SrAl2S4 (space group Fddd); r2SCANh; volume 23.4 Å³ per atom
LiInSe₂ (space group Pna2₁); r2SCAN meta-GGA; bulk modulus 33 GPa
Er₃AlC₃ (space group Pmma); r2SCAN meta-GGA; product of λ and the phonons' mean square energy in r2SCAN 610 meV²; logarithmic mean energy of the phonons that couple in r2SCAN 23.3 meV
Au₄InSb₃ (space group P6̄m2); r2SCAN+rVV10; ratio of the second-greatest to the greatest of the three principal plasma energies 1; share of sunlight that a flat surface absorbs 25 %; transmittance of daylight through a film 10 nm thick 21 %; plasmonic quality −ε1/ε2 at 633 nm 0.73; reflectance at 633 nm 72 %; contrast of the reflectance between polarisations at 633 nm 5 points